First-principles data

With PBEsol, we obtain for neutral Hf_Fe in Hf3Ru4Fe in P4/mmm (supercell of 32 atoms) a mean density of states in a window of roughly ±0.4 eV centred on E_F of 0.397 states/eV per atom, a spin polarization near the Fermi level of 1.68 %, a net spin magnetic moment per cell of 12.89 Bohr magnetons and a highest spin magnetic moment among all atomic sites of 3.207 Bohr magnetons. With PBEsol, we obtain for Pt_Ni in Mo7Ni in Im-3m (1 of 4 replaced) a mean density of states in a window of roughly ±0.4 eV centred on E_F of 0.921 states/eV per atom. With r2SCAN, we obtain for V3Ru5 in Pbam a lattice constant a of 5.206 Å, a unit-cell edge length b of 10.06 Å and a c-axis length of 4.110 Å. Calculations on a freestanding sheet of GeSe (germanium selenide) in R-3m (2-layer) with MVS yield an electron band mass of 0.31 m0.